First-principles data

Formula  Symmetry  System  Functional  Result
3R-WSe2  R3m  carriers: electrons  a thermal average over PBEsol's bands (fitted to HSE06's, with spin-orbit coupling)  n-type conductivity effective mass from HSE06 bands 0.485 m₀
HgBeSe₂  No. 122  carriers: electrons  a thermal average over PBEsol's bands (fitted to HSE06's)  n-type conductivity effective mass from HSE06 bands 0.170 m₀
MoSe2  P-6m2  carriers: electrons  a thermal average over PBEsol's bands (fitted to HSE06's, with spin-orbit coupling)  n-type conductivity effective mass from HSE06 bands 0.620 m₀
β-NaFeO2-type ZnGeN₂  -  -  a thermal average over PBEsol's bands (fitted to HSE06's)  n-type conductivity effective mass from HSE06 bands 0.224 m₀
In₂S₃  No. 167  -  a thermal average over PBEsol's bands (fitted to HSE06's)  n-type conductivity effective mass from HSE06 bands 0.117 m₀
Si₂BP  No. 122  -  a thermal average over PBEsol's bands (fitted to HSE06's)  n-type conductivity effective mass from HSE06 bands 0.317 m₀
BeAlPTe  R3m  carriers: electrons  a thermal average over PBEsol's bands (fitted to HSE06's, with spin-orbit coupling)  n-type conductivity effective mass from HSE06 bands 0.356 m₀
HgCd₃S₄  No. 215  -  a thermal average over PBEsol's bands (fitted to HSE06's)  n-type conductivity effective mass from HSE06 bands 0.156 m₀
LiAlC  No. 216  carriers: electrons  a thermal average over PBEsol's bands (fitted to HSE06's)  n-type conductivity effective mass from HSE06 bands 0.269 m₀
Zn₂GaTaN₄  No. 82  carriers: electrons  a thermal average over PBEsol's bands (fitted to HSE06's, with spin-orbit coupling)  n-type conductivity effective mass from HSE06 bands 0.583 m₀
BeGa₂SnAs₄  No. 82  carriers: electrons  a thermal average over PBEsol's bands (fitted to HSE06's, with spin-orbit coupling)  n-type conductivity effective mass from HSE06 bands 0.162 m₀
RbPrCdS₃  No. 186  carriers: electrons  a thermal average over PBEsol's bands (fitted to HSE06's)  n-type conductivity effective mass from HSE06 bands 0.298 m₀
Na2PtH4  I4/mmm  carriers: electrons  a thermal average over PBEsol's bands (fitted to HSE06's, with spin-orbit coupling)  n-type conductivity effective mass from HSE06 bands 0.530 m₀
wurtzite AlP  No. 186  carriers: electrons  a thermal average over PBEsol's bands (fitted to HSE06's)  n-type conductivity effective mass from HSE06 bands 0.324 m₀
BaCu₂Se₂  No. 139  -  a thermal average over PBEsol's bands (fitted to HSE06's)  n-type conductivity effective mass from HSE06 bands 0.360 m₀
Ba2Pd(PO4)2  C2/m  -  a thermal average over PBEsol's bands (fitted to HSE06's)  n-type conductivity effective mass from HSE06 bands 2.294 m₀
Cd₃ZnTe₄  No. 121  -  a thermal average over PBEsol's bands (fitted to HSE06's, with spin-orbit coupling)  n-type conductivity effective mass from HSE06 bands 0.114 m₀; HSE06 hole conductivity mass m*_cond 0.516 m₀
Y₄C₃  No. 220  carriers: electrons  a thermal average over PBEsol's bands (fitted to HSE06's, with spin-orbit coupling)  n-type conductivity effective mass from HSE06 bands 0.358 m₀
MgSnN₂  No. 122  -  a thermal average over PBEsol's bands (fitted to HSE06's)  n-type conductivity effective mass from HSE06 bands 0.200 m₀
Sc₄C₃  No. 220  carriers: electrons  a thermal average over PBEsol's bands (fitted to HSE06's)  n-type conductivity effective mass from HSE06 bands 0.394 m₀
CdZn₃Se₄  No. 186  carriers: electrons  a thermal average over PBEsol's bands (fitted to HSE06's)  n-type conductivity effective mass from HSE06 bands 0.140 m₀
ZnSb₂  No. 33  carriers: electrons  a thermal average over PBEsol's bands (fitted to HSE06's, with spin-orbit coupling)  n-type conductivity effective mass from HSE06 bands 0.393 m₀
AlGeSe₃  No. 148  carriers: electrons  a thermal average over PBEsol's bands (fitted to HSE06's)  n-type conductivity effective mass from HSE06 bands 0.170 m₀
LuBiO₃  No. 148  carriers: electrons  a thermal average over PBEsol's bands (fitted to HSE06's, with spin-orbit coupling)  n-type conductivity effective mass from HSE06 bands 0.874 m₀
Ba2Sn4Te5S  P-3m1  carriers: both  a thermal average over PBEsol's bands (fitted to HSE06's, with spin-orbit coupling)  n-type conductivity effective mass from HSE06 bands 0.199 m₀; HSE06 hole conductivity mass m*_cond 0.169 m₀
NaHoTe2  R-3m  carriers: electrons  a thermal average over PBEsol's bands (fitted to HSE06's)  n-type conductivity effective mass from HSE06 bands 0.443 m₀
BePtS₂  No. 131  carriers: both  a thermal average over PBEsol's bands (fitted to HSE06's, with spin-orbit coupling)  n-type conductivity effective mass from HSE06 bands 0.335 m₀
YAg₃Se₃  No. 148  carriers: electrons  a thermal average over PBEsol's bands (fitted to HSE06's)  n-type conductivity effective mass from HSE06 bands 0.184 m₀
TbBiO₃  No. 161  -  a thermal average over PBEsol's bands (fitted to HSE06's)  n-type conductivity effective mass from HSE06 bands 0.723 m₀
AgZn2InSe4  I-42m  carriers: electrons  a thermal average over PBEsol's bands (fitted to HSE06's)  n-type conductivity effective mass from HSE06 bands 0.128 m₀
2H-SiC  -  -  a thermal average over PBEsol's bands (fitted to HSE06's)  n-type conductivity effective mass from HSE06 bands 0.345 m₀
zinc-blende GaAs  No. 216  carriers: both  a thermal average over PBEsol's bands (fitted to HSE06's)  n-type conductivity effective mass from HSE06 bands 0.066 m₀